Task: estimate the PBEsol result for the (0 1 0) surface plane of CaBi2O4 (calcium bismuth oxide) (space group C2/m) (8.8 Å film).
Answer: calculated E_gap 1.99 eV

Task: estimate the HSE06 result for the (1 0 0) surface plane of Ca6AgGa5 intermetallic (space group Cmmm) (7.7 Å film).
Answer: calculated E_gap 0.00 eV

Q: What does HSEsol give for AgRa2ReO6 (silver radium rhenium oxide) (space group Fm-3m)?
A: The calculated E_gap is 2.13 eV.

Q: What does MGGAC give for a 2D sheet of Sn2SSe3 (space group Pmn21) (2 layers)?
A: The calculated E_gap is 1.63 eV.

Q: What does HSE06 give for the (1 0 0) surface plane of Cu5Sn intermetallic (space group Cmmm) (7.6 Å film)?
A: The calculated E_gap is 0.00 eV.
Experimentally, bulk Cu5Sn (phase not stated) has a band gap of 0 eV (metallic, no gap).

Task: estimate the HSE06 result for Hf4SiP (space group P4/mcc).
Answer: calculated E_gap 0.00 eV

Task: estimate the HSE06 result for the (11-20) surface plane of NiAgCu2 intermetallic (space group R-3m) (7.9 Å film).
Answer: calculated E_gap 0.00 eV

Q: What does HSE06 give for the (1 0 0) surface plane of GdAu2Si2 (gadolinium gold silicide) (space group I4/mmm) (8.5 Å film)?
A: The calculated E_gap is 0.00 eV.